Simulation summary

Compound & Symmetry & Functional & Remark & Energy of mixing ΔE$_{mix}$ (reference states: Ba$_{5}$Ta$_{2}$Nb$_{2}$O$_{15}$ and Sr$_{5}$Ta$_{2}$Nb$_{2}$O$_{15}$, both in space group P$\bar{3}$m1) [meV atom⁻¹] \\
\hline
Ba3Sr2Ta2Nb2O15 & P3m1 & SevenNet-l3i5+D3(BJ) (machine-learned potential) & doubtful: the cell and its end members may not have kept one structure & 8.684 \\